Sn4PbGe3Se2Te6 (Pm) | PET-MAD-S 1.6 (machine-learned potential) | transverse wave speed cT in a polycrystalline solid: 1.692 km s⁻¹ | Debye characteristic temperature from elastic data: 179.1 K
BiScTe3 (R3m) | rVV10 (remark: without LO-TO splitting) | highest-frequency Γ mode without LO–TO splitting: 215 cm^-1
CaCoSb2 (P4/nmm), gold on the cobalt site (Au_Co), 1 in every 8 substituted | DFT (PBEsol) (remark: doubtful) | N(E) within ~0.4 eV of EF: 0.587 states/eV per atom | net magnetic moment of the simulation cell (spin only): 5.277 μB
PdSnTe4 (P2/m), neutral tellurium-site vacancy (V_Te) (6-fold site), 24-atom host supercell | DFT (r2SCAN) | average outward displacement of the defect's nearest neighbors: 0.086 Å | max. displacement of host atoms: 0.351 Å
K2NiO2 (I4/mmm), (110) surface, 5.5 Å film | DFT (r2SCAN) | surface energy per unit area: 0.24 J m⁻²
(100)-oriented RuSiY surface (P4/nmm), film 18.7 angstroms in thickness | DFT (r2SCAN) | mean nearest-neighbour distance: 2.577 Å | vertical distance between the film's topmost and bottommost nuclei: 16.85 Å | minimum interatomic distance: 2.393 Å
SrCuO2 (Cmcm), Pd substituting for Cu, 1 in 8 | DFT (PBEsol) | ΔE_sub: 0.48 eV
C2N2Nb3Zr (P4/mmm) | PET-OMat-S (machine-learned potential) | lowest q = 0 optical phonon frequency ν_opt (minus sign if imaginary): 109.1 cm^-1